hexagonal yttrium disilicide, Mg_{Y}, 1 in 8 by PBEsol -> electronic density of states near the Fermi level (within about 0.4 eV) 0.494 states/eV per atom
rhombohedral Ir1 Ti3 Zr2 (space group R-3m, #166) by TM -> electronic density of states near the Fermi level (within about 0.4 eV) 1.161 states/eV per atom
tetragonal Cr1 Ga1 Pt6 (space group P4/mmm, #123), Pb_{Ga}, 1 in 4 by r²SCAN -> electronic density of states near the Fermi level (within about 0.4 eV) 0.897 states/eV per atom, spin polarization near the Fermi level 40.06 %, total magnetic moment per cell 12.24 Bohr magnetons, largest atomic spin magnetic moment 3.252 Bohr magnetons
δ-molybdenum mononitride (space group P63mc, #186), Li_{Mo} (site 1 of 2), 1 in 16 by HSE06 -> electronic density of states near the Fermi level (within about 0.4 eV) 0.293 states/eV per atom
monoclinic Ni2 Si3 Zr1 (space group C2/m, #12), Sb_{Si} (5-fold site), 1 in 24 by r²SCAN -> electronic density of states near the Fermi level (within about 0.4 eV) 0.353 states/eV per atom
WC-type niobium mononitride, Mo_{Nb}, 5.56% Mo by rev-vdW-DF2 -> electronic density of states near the Fermi level (within about 0.4 eV) 0.111 states/eV per atom
CaRuRhC2 (space group I-4m2), Ag substituting for Ru, 1 in 5 by r²SCAN-L -> electronic density of states near the Fermi level (within about 0.4 eV) 0.312 states/eV per atom
orthorhombic Ag2 Al2 La1 (space group Cmme, #67), Au_{Ag} (4-fold site), 1 in 12 by PBEsol -> electronic density of states near the Fermi level (within about 0.4 eV) 0.600 states/eV per atom
orthorhombic Ag2 Ca1 (space group Imma, #74), Vac_{Ag}^{0}, 24-atom cell by r²SCAN+D4 -> electronic density of states near the Fermi level (within about 0.4 eV) 0.406 states/eV per atom
NbWS3Se (space group P3m1), Bi substituting for S (site 2 of 6), 1 in 24 by r²SCAN+D3(BJ) (remark: doubtful: the cell may not be fully relaxed) -> electronic density of states near the Fermi level (within about 0.4 eV) 0.439 states/eV per atom
TaCrGaC (space group P-6m2) by HSE06 -> electronic density of states near the Fermi level (within about 0.4 eV) 0.288 states/eV per atom, spin polarization near the Fermi level 39.76 %, largest atomic spin magnetic moment 2.377 Bohr magnetons
monoclinic C4 O3 Ti8 (space group C2/m, #12), Ge_{C} (site 3 of 3), 1 in 8 by r²SCAN -> electronic density of states near the Fermi level (within about 0.4 eV) 0.433 states/eV per atom